When the (110) surface of Sc2AgGa in P4/mmm (7.0 Å film) is calculated with r2SCAN+SOC, the electron work function is 3.73 eV.
When In<sub>3</sub>Pd<sub>2</sub>(100) surface in P4/mbm (10.9 Å film) is calculated with HSE, the electron work function is 4.44 eV.
When AsBaCu(100) surface in I4<sub>1</sub>md (11.0 Å film) is calculated with GGA-PBEsol, the electron work function is 3.03 eV.
We ran GGA-PBEsol on Cu<sub>2</sub>ZnZr(110) surface in Fm-3m (6.5 Å film) and found that its electron work function is 4.05 eV.
When ordered ZrZnGa<sub>0.5</sub>Al<sub>0.5</sub>(11-20) surface in P-6m2 (8.5 Å film) is calculated with r²SCAN, the electron work function is 4.46 eV.
We ran LDA on CoS<sub>4</sub>Ti<sub>2</sub>(001) surface in C2/m (15.3 Å film) and found that its electron work function is 5.07 eV.
When Al<sub>2</sub>Ca<sub>3</sub>Si<sub>2</sub>(010) surface in Immm (6.7 Å film) is calculated with r2SCAN+rVV10, the electron work function is 3.55 eV.
We ran PBEsol+SOC on CeP<sub>2</sub>(010) surface in P2<sub>1</sub>/c (6.2 Å film) and found that its electron work function is 3.41 eV.
When the (100) surface of La2Ni2In in P4/mbm (11.3 Å film) is calculated with r²SCAN, the electron work function is 2.58 eV.
When a (110) film of NbVMn2 (about 10 Å thick, with Re for the outermost Mn) is calculated with BEEF-vdW, the electron work function is 5.04 eV.
When a (0001)-oriented slab of Co<sub>4</sub>Fe (about 8 Å thick ({111} on the underlying cubic axes)) is calculated with WC, the electron work function is 4.02 eV.
When the (010) surface of TaNi4Ga in C2/m (15.5 Å film) is calculated with r²SCAN, the electron work function is 4.65 eV.
When a (100)-oriented slab of PScSr (about 10 Å thick (on the ordered crystal's own axes)) is calculated with GGA-PBEsol, the electron work function is 3.16 eV.
We ran HISS on AgAlZr(001) surface in Cmcm (10.8 Å film) and found that its electron work function is 3.87 eV.
We ran HSE on N<sub>3</sub>Y<sub>2</sub>Zr<sub>2</sub>(001) surface in C2/m (11.1 Å film) and found that its electron work function is 3.61 eV.
When Au<sub>6</sub>CuIn<sub>2</sub>(110) surface in P4<sub>2</sub>/mnm (12.5 Å film) is calculated with HSE, the electron work function is 4.65 eV.